First-principles data

SrO (P6$_{3}$/mmc, no. 194), input structure in space group P63/mmc | rigid-ion Morse (force field) | energy relative to the rock-salt phase: 152.3 meV per atom